First-principles data

LiFePb2O6 (No. 146); AM05 (remark: doubtful: the result may owe much to the strain of another method's geometry); DOS near E_F (about ±0.4 eV) 0.413 states/eV per atom; spin polarisation near the Fermi level -67.96 %; maximum local spin moment 1.139 μ_B
TiNiSb (No. 216); GGA-PBEsol; DOS near E_F (about ±0.4 eV) 1.259 states/eV per atom